Simulation summary

According to r²SCAN, MgAuSb in F$\bar{4}$3m, cubic has a mass per unit volume of 8.38 g/cm^3, an E$_{hull}$ (compound itself excluded from the hull) of -75 meV/atom, an atomisation energy per atom of 3.04 eV per atom and a density of states at the Fermi energy of 0.13 per eV per atom.